La2Zn2CdGa2 (space group C2/m) by PBEsol → atomic volume 22 Å³ per atom
Ag3In5Sn (space group Cm), neutral point defect V_Ag (next to 2 Ag, 6 In and 2 Sn), simulation box of 27 atoms by r2SCAN → density of states N(E) averaged over approximately E_F ± 0.4 eV 0.389 states/eV per atom
MgTi2C (space group P63/mmc), neutral Mg vacancy, 32-atom cell by TM → density of states N(E) averaged over approximately E_F ± 0.4 eV 0.746 states/eV per atom
Sr2Pt3NiAl4 (space group C222), point defect La_Sr, 1 out of 6 by PBEsol → density of states N(E) averaged over approximately E_F ± 0.4 eV 0.569 states/eV per atom
ordered Mg0.5Hg0.5Se (space group P1), point defect Au_Hg (site 2 of 2), 12.5% Au substitution by HSE06 → cell parameter a 4.099 angstrom, lattice parameter b 6.712 angstrom, c-axis length 8.031 angstrom, mean dopant-site bond length (CN = 3) 2.521 angstrom, ΔV_atom/V_atom -0.375 %
Pb3CdSnTe5 (space group Cm), (010) surface, 9.0 Å film by HISS → theoretical direct band gap 1.588 eV
Mg2SiO4 (space group Cmc21), Co substituting for Mg (6-fold site), 8.33% Co by HSE06 → theoretical largest eigenvalue gap in the neighborhood of the Fermi level 4.697 eV, theoretical electronic gap between occupied and empty levels 4.697 eV, total spin moment m_s of the cell 3 μB, max. atomic spin moment m_s 2.639 μB; vs experiment: undoped Mg2SiO4 (forsterite, Pnma): band gap 8.7 eV (300 K, normal-incidence specular reflectance)
Pd3Ni4Ge4 (space group Imm2), point defect Sb_Ge (9-fold site), 1 out of 12 by rev-vdW-DF2 (remark: doubtful: it includes the strain energy of another functional's geometry) → substitution energy 0.9 eV
VMo2CrN4 (space group P-6m2), (11-20) surface, 4.1 Å film by r2SCAN+rVV10 → surface energy 3.1 J/m2
scheelite-type LuVO4 (space group I41/a), point defect Ag_V, 1 out of 4 by r2SCAN → c-axis length 10.81 angstrom, mean dopant-site bond length (CN = 4) 1.966 angstrom, ΔV_atom/V_atom 0.474 %
C4N2H12Br (space group P21/c) by LDA (remark: doubtful: it includes the strain energy of another functional's geometry) → heat of formation -0.4 eV atom⁻¹
Pt2AgS4 (space group I41/amd), point defect Cl_S, 1 out of 16 by HSE06 → substitution energy -1.2 eV
InAl4Sb5 (space group I-4) by PET-OMat-S (machine-learned potential) → minimum optical phonon frequency ω_min at the Γ point (imaginary modes negative) 61.73 cm⁻¹
MnSn (space group P6/mmm), (10-10) surface, 16.9 Å film by PBEsol → net magnetic moment μ 1.1 μ_B/atom
Fr2TlRhF6 (space group Fm-3m) by HSE06 → cell parameter a 9.400 angstrom, mass density 6.937 g/cc, average nearest-neighbor distance 2.331 angstrom, separation of the closest pair of atoms 1.987 angstrom
Ti2Rh3, slab cut parallel to the (001) plane, roughly 8 Å in thickness, outermost Rh sites occupied by Ir by HSE06 → vacuum work function 4.6 eV